Computed values

According to LDA, orthorhombic Mo1 N4 Ti1 Zr2 (Cmmm) has a DOS within ~0.2 eV of EF of 0.389 states/eV per atom.

According to PBEsol, FeSe (P63/mmc) (remark: without LO-TO splitting) has a maximum zone-center phonon frequency (no LO-TO splitting) of 211 cm⁻¹.

At the WC level, Mg2SeS (P-4m2) (3 + 3 superlattice) shows a mean atomic volume of 25.0 A^3/atom.

According to HSE06, NaRbSeO4 (I-4) has a computed lowest direct band-gap energy E_dir of 5.782 eV.

According to r2SCAN, orthorhombic ordered Ga0.25Al0.75N (Amm2) ([100] axis strained uniaxially by +1%) has an energy difference ΔE with respect to the unstrained lattice of 1.032 meV atom⁻¹ and a uniaxial stress (tension positive) of 3.153 GPa.

At the PBEsol level, orthorhombic ordered CsIn0.5Ga0.5H2 (Amm2) shows an effective mass of electrons of 0.13 m0.

At the r2SCAN+D3(BJ) level, CdI2-type hafnium disulphide ([1-100] axis strained uniaxially by +2%) shows a length of lattice vector a of 3.671 Å, a lattice parameter c of 5.843 Å, a density of 5.977 g/cm^3, an avg. NN distance rNN of 2.535 Å, a shortest S–X distance (X in the first shell) of 2.535 Å and a maximum distance from S to its first-shell neighbors of 2.553 Å. As measured, unstrained HfS2 (P-3m1) has a density of 6.03 g/cm³. As measured, unstrained HfS2 (octahedral coordination, P-3m1) has a = 3.635, c = 5.837 Å.

According to optB88-vdW, trigonal Ga2 H2 Sr1 (P-3m1) has a DOS within ~0.2 eV of EF of 0.049 states/eV per atom.

At the BEEF-vdW level, rhombohedral N6 Ta3 Ti1 V2 (R32) shows a DOS within ~0.4 eV of EF of 0.373 states/eV per atom.

According to PBEsol, hexagonal Cu3 Mo2 Ni1 (P-6m2) has a lowest zone-center optical phonon frequency (negative if imaginary) of 60.10 cm⁻¹.

At the r2SCAN level, Sc2TiGeO7 (Cm) shows a mean atomic volume of 12.9 A^3/atom.

At the SevenNet-l3i5 (machine-learned potential) level, Ba2HgO2Cl2 (C2/m) shows a heat of formation of -2.08 eV/atom.

According to r2SCAN, Ga2Ge2O7 (C2/m) has a lowest zone-center optical phonon frequency (negative if imaginary) of -69.22 cm⁻¹, a mean electronic dielectric constant ε∞ of 3.570 and a static refractive index n(0) averaged over directions of 1.889.

According to PBEsol, Be2Zn3S5 (R3m) has a heat of formation of -0.89 eV/atom.

At the TM level, rhombohedral Bi1 Cl6 Cu2 K1 (R-3) shows an effective mass of electrons of 0.77 m0.

At the r2SCAN level, trigonal Nb1 P2 Sb2 Ti3 (P3m1) (remark: without LO-TO splitting) shows a maximum zone-center phonon frequency (no LO-TO splitting) of 413 cm⁻¹.